BEEF-vdW on rev-vdW-DF2 geometries run on bare ZrN(100), ordered monolayer of the phosphonic acid C18H39O3P (R-PO(OH)2 → RPO3H* + ½ H2, R = octadecyl), 4.77 molecules per nm², 1 per cell (remark: this kind of calculation missed its lab check; such changes were mostly too negative) finished: work function shift relative to the uncoated surface = 0.25 eV
rev-vdW-DF2 run on bare hex-La2O3(0001), ordered monolayer of the sulfonic acid C8H18O3S (R-SO3H → RSO3* + H*, R = octyl, H* on a surface anion), packing density 3.74 molecules/nm², 2 per supercell (remark: this kind of calculation missed its lab check; such changes were mostly too negative; includes a rearrangement of the surface) finished: work function shift relative to the uncoated surface, from the vacuum potential step in the absence of band bending = -0.31 eV
rev-vdW-DF2 run on bare anatase TiO2(101) slab, ordered monolayer of the thiol C6HF5S (R-SH → RS* + H*, R = pentafluorophenyl, H* on a surface anion), packing density 3.45 molecules/nm², 2 per supercell (remark: this kind of calculation missed its lab check; such changes were mostly too negative) finished: work function shift relative to the uncoated surface, from the vacuum potential step in the absence of band bending = 0.81 eV
BEEF-vdW on rev-vdW-DF2 geometries run on unfunctionalized NiAl(110), ordered monolayer of the carboxylic acid C12H24O2 (R-COOH → RCOO* + ½ H2, R = undecyl), packing density 4.33 molecules/nm², 1 per supercell (remark: this kind of calculation missed its lab check; such changes were mostly too negative) finished: work function shift relative to the uncoated surface = -1.66 eV